Calculated properties

At the r2SCAN level, LiH₂PO₄ (space group Pna2₁, #33) shows an elastic constant (C44) of 22.7 GPa, an elastic constant (C55) of 22.8 GPa and an elastic constant (C66) of 23.5 GPa.
According to r2SCAN+rVV10, Ba₂SnSbSe₅ (space group Cmc2₁, #36) has an electrons per atom (filled shells, Ba 5p) of 6.0, a band centre from the Fermi level (filled shells, Ba 5p) of -13.80 eV, an electrons per atom (filled shells, Sn 5s) of 1.5, a band centre from the Fermi level (filled shells, Sn 5s) of -7.83 eV, an electrons per atom (filled shells, Sn 5p) of 2.1 and an electrons per atom (filled shells, Sb 5s) of 1.9.
According to r2SCAN, Zr₄CoSn (space group P4/mcc, #124) has an energy of formation of -0.30 eV/atom.
At the r2SCAN level, CuZnSn (space group F-43m) shows a nearest neighbours (Cu–Sn) of 2.60 Å and a nearest neighbours (Cu–Zn) of 2.60 Å.
At the r2SCAN+rVV10 level, Rb₂NaTmCl₆ (space group Fm3̄m, #225) shows a shear modulus of 14.2 GPa, a Young's modulus of 36.0 GPa, a Poisson ratio of 0.26, a density of 3.34 g/cm³, a hydrostatic bulk modulus of 25.5 GPa and a universal anisotropy index of 0.77.
At the r2SCAN level, Ca₂Rh₅GaGe₂ (space group P4/mbm, #127) shows a quadrupole coupling size (Ga) of 17.0 MHz, a highest NQR line (Ga) of 8.49 MHz, a field gradient Vzz (Ge) of -1.15 ×10²¹ V/m², a field gradient's asymmetry (Ge) of 0.23, a quadrupole coupling size (Ge) of 5.43 MHz and a highest NQR line (Ge) of 0.901 MHz.
At the r2SCAN level, Mn₂VGa (space group Fm3̄m, #225) shows a mean Bader basin volume (Mn) of 13.5 Å³, a mean Bader basin volume (V) of 12.2 Å³ and a mean Bader basin volume (Ga) of 16.1 Å³.
According to r2SCAN, NaAgZnF₄ (space group Imma, #74) has a mean electron mass of 0.56 m_e.
At the r2SCAN level, CaLaPt₈B₂ (space group P6/mmm, #191) shows an energy of formation of -0.85 eV/atom.
At the r2SCAN+rVV10 level, C7H9ClO3 (space group P21) shows a mean electron mass of 12.00 m_e.
At the r2SCAN+rVV10 shifted to the HSE06 gap level, C₂₀H₁₂F₆O₄ (space group P1̄, #2) shows a refractive index at 589 nm (at 29° from a) of 1.49, a refractive index at 589 nm (at 19° from c) of 1.81 and a refractive index at 589 nm (at 51° from b) of 2.13.
At the r2SCAN level, Ag₂CuS₂ (space group Immm, #71) shows a permittivity at 633 nm (ε1) of 6.1 and a permittivity at 633 nm (ε2) of 4.1.